Computed values

- MoP (P3m1), point defect $\mathrm{W_{Mo}}$, 1 out of 18: TM (remark: doubtful: it includes the strain energy of another functional's geometry) substitution energy 0.51 eV
- Pt3Ni5 (P4/mmm), (110) surface, 9.4 Å film: DFT-HSE06 (remark: doubtful) work function 4.63 eV